DFT results

| crystal | symmetry | theory | result |
|---|---|---|---|
| BaVTeO6 | P-31c | DFT-r2SCAN | maximum local spin magnetic moment μ_spin within a sphere 0.77 μB |
| C2H5O5P | P2_12_12_1 | r2SCAN+rVV10 | formation energy from the elements -1.15 eV per atom |
| BaFe(SO4)2 | P-1 | r2SCAN+U | mean atomic volume 13.7 Å^3/atom |
| HfNb2In | Imm2 | DFT-r2SCAN | plasma frequency 3.69 eV; rms Fermi velocity ⟨v_F²⟩^(1/2) 3.08 ×10⁵ m/s; product of resistivity and mean free path 12.1 ×10⁻¹⁶ Ω m²; lowest free-carrier plasma energy 2.95 eV; plasma frequency along the direction where it is highest 4.82 eV; ρ × λ (best axis) 7.50 ×10⁻¹⁶ Ω m² |
| MgRh3B2 | P6/mmm | DFT-r2SCAN | spectral width of the indefinite-permittivity range 0.00 eV; ⟨ε2^inter⟩ (800–2500 nm) 24 |
| TaGe2 | I4/mmm | DFT-r2SCAN | electronic DOS at the Fermi energy 0.25 per eV per atom |
| Y2Co3Si5 | C2/c | DFT-r2SCAN | Fermi-level DOS projected onto Y 4d orbitals (per eV per Y atom) 0.32; Fermi-level DOS projected onto Co 3d orbitals (per eV per Co atom) 0.54; Fermi-level DOS projected onto Si 3p orbitals (per eV per Si atom) 0.15 |
| TiFeB3 | Cmcm | DFT-r2SCAN | average Ti Bader charge 1.54 e; average Fe Bader charge 0.52 e; average B Bader charge -0.69 e |